Calculated properties

crystal; space group; case; method; remark; result
SnSiGe8C2; Cm, #8; -0.8% equibiaxial strain in (010); PBE+D3(BJ); -; density of states within about 0.4 eV of the Fermi level 0.097 states/eV per atom
tetraphosphorus pentasulfide (P4S5); P21/m, #11; -; rev-vdW-DF2; doubtful; electron effective mass 0.80 m_e